Simulation summary

formula; symmetry; theory; remark; result
Ba7MoNb4O20; P3m1; r2SCAN+rVV10; -; mean atomic volume 15.3 Å^3/atom
TiW3P4; P-6m2; r2SCAN; -; "theoretical density 10.29 g/cm^3; energy relative to competing phases -21 meV per atom; E_coh per atom 5.94 eV atom⁻¹; Fermi-level density of states 0.32 per eV per atom"
InScSe3; Cmc21; r2SCAN+rVV10; -; computed VBM–CBM gap 1.47 eV
Be2CuGaSe4; I-4; r2SCAN; -; "theoretical density 5.02 g/cm^3; energy relative to competing phases 18 meV per atom; E_coh per atom 3.79 eV atom⁻¹"
Cr2CuO4; I41/amd; Boltzmann equation in the hybrid HSE06; without scattering by spins; "ratio of largest to smallest principal lattice thermal conductivity at room temperature from the phonon Boltzmann equation at the HSE06 level 1.26; lowest principal lattice thermal conductivity (LTC) at room temperature from an HSE06 phonon BTE calculation 6.08 W m-1 K-1; direction-averaged lattice thermal conductivity κ_lat at room temperature from the HSE06 phonon BTE 7.13 W m-1 K-1; κl,avg (HSE06, T = 300 K, grain size 20 nm) 3.56 W m-1 K-1"
AsPSiZn; I212121; AMSET without the carriers' screening of phonons (r2SCAN's bands fitted to HSE06's, with spin-orbit coupling); -; "POP share of the total electron scattering rate at 600 K (pure crystal) 94 %; AMSET n-type PF_best/PF_worst at 600 K and the optimal doping for the best axis 1.4; (S²σ)_max along the best-performing axis (n-type, T = 600 K, AMSET) 45.2 μW/(cm K²); electron conductivity σn at 600 K (10¹⁹ electrons/cm³, AMSET) 148 S/cm; AMSET-calculated mobility at 600 K for an electron concentration of 10¹⁹ cm⁻³ 92 cm2/V·s"
Cd2MgTe3; Cmc21; Meep, on r2SCAN with the gap of HSE06; -; "wire-grid polarization extinction ratio (PER) at 193 nm 22.5 dB; TM transmittance of the wire grid at 193 nm 31 %"
MgFeGe; P4/nmm; r2SCAN; -; mean atomic volume 16.0 Å^3/atom